Simulation summary

Compound & Symmetry & Case & measured & Method & E_form [eV atom⁻¹] \\
\hline
Ca2GdSiBr3 & P4/mmm & - & - & DFT (r2SCAN) & -1.62 \\
KPrGeSe4 & P21 & - & - & DFT (r2SCAN) & -1.34 \\
Al2Ti2O7 & Cm & - & - & DFT (r2SCAN) & -3.27 \\
ZrFeP & Pnma & - & - & DFT (r2SCAN) & -0.98 \\
Cu2CoCl4 & I-42m & - & - & r²SCAN+U & -0.77 \\
KCuZrS3 & Cmcm & - & - & DFT (r2SCAN) & -1.50 \\
La2Fe2Ga2C & C2/m & - & - & DFT (r2SCAN) & -0.36 \\
TlBiSe2 & P-3m1 & - & - & r²SCAN+rVV10 & -0.42 \\
Ni2Mn3O6 & C2 & - & - & r²SCAN+U & -1.70 \\
CsRbSe & I4/m & - & - & r²SCAN+rVV10 & -1.20 \\
IrTaTe4 & C2/m & - & - & r²SCAN+rVV10 & -0.42 \\
Ca2CdP2 & Cmc21 & - & - & DFT (r2SCAN) & -1.09 \\
chalcopyrite AgGaTe2 & - & - & formation enthalpy -140.2 kJ/mol & r²SCAN+rVV10 & -0.30 \\
scheelite-type PbWO4 & I41/a & - & formation enthalpy -1121 kJ/mol, or -1.9369 eV/atom (298 K) & r²SCAN+rVV10 & -2.11 \\
BaHgSe2 & Cmc21 & - & - & r²SCAN+rVV10 & -1.35 \\
B1 NbC & - & no spin & NbC (cubic face-centered, Fm-3m): formation enthalpy -33.7 kcal/mol & DFT (r2SCAN) & -0.64 \\